Computed values

Within LAK on r²SCAN geometries, an H atom (of a hydroxyl; nearest O at 0.971 and 2.38 Å; its O has Ga at 1.87 Å (which has 4 O), Ga at 2.03 Å (5 O)) at interstitial H (charge -1; as a hydroxyl; nearest metals Ga at 2.4 Å, Ga at 2.6 Å, Ga at 2.8 Å, Ga at 2.9 Å and Ga at 3.1 Å) in amorphous oxide of Ga and Zn in the atomic ratio 2:1 (remark: such values missed their lab check, which had only other elements; a learned potential made the glass; metals trap two of the electrons) is found to have a nuclear quadrupole coupling constant C_Q of ²H of 0.280 MHz and an EFG asymmetry parameter η of 0.06.

Within HSE06 on r²SCAN geometries, an H atom (of a hydroxyl; nearest O at 0.975 and 1.79 Å; its O has Ga at 1.95 Å (which has 5 O), In at 2.16 Å (5 O)) at interstitial H (charge +1; as a hydroxyl; nearest metals Ga at 2.4 Å, Ga at 2.4 Å, In at 2.8 Å, In at 2.9 Å and Ga at 3.0 Å) in amorphous oxide of In and Ga in the atomic ratio 1:1 (remark: such values missed their lab check, which had only other elements; a learned potential made the glass; includes a lasting rearrangement of the glass) is found to have a nuclear quadrupole coupling constant C_Q of ²H of 0.264 MHz and an EFG asymmetry parameter η of 0.03.

An H atom (of a hydroxyl; nearest O at 0.976 and 1.76 Å; its O has Zn at 1.95 Å (which has 3 O), Zn at 2.00 Å (4 O), Zn at 2.22 Å (5 O)) at interstitial H (charge -1; as a hydroxyl; nearest metals Zn at 2.4 Å, Ga at 2.4 Å, Zn at 2.5 Å, Zn at 2.6 Å and Ga at 2.6 Å) in amorphous InGaZnO_x (In/Ga/Zn molar ratio 1/3/6) was studied in DFT-r2SCAN (remark: such values missed their lab check, which had only other elements; a learned potential made the glass; metals trap two of the electrons, and in HSE06 such forms are almost never as stable as charge +1; includes a lasting rearrangement of the glass), where its nuclear quadrupole coupling constant C_Q of ²H equals 0.251 MHz and its EFG asymmetry parameter η equals 0.02.

Within HSE06 on r²SCAN geometries, an H atom (neighbours In at 1.81 Å (which has 5 O), In at 1.91 Å (4 O); nearest O at 2.62 and 2.63 Å) at interstitial H (charge -1; as H on metal; nearest metals In at 1.8 Å, In at 1.9 Å, In at 3.0 Å, In at 3.4 Å and Zn at 3.7 Å) in amorphous oxide of In and Zn in the atomic ratio 2:1 (remark: such values missed their lab check, which had only other elements; a learned potential made the glass; usually not the lowest form at this charge; includes a lasting rearrangement of the glass) is found to have a nuclear quadrupole coupling constant C_Q of ²H of 0.061 MHz and an EFG asymmetry parameter η of 0.31.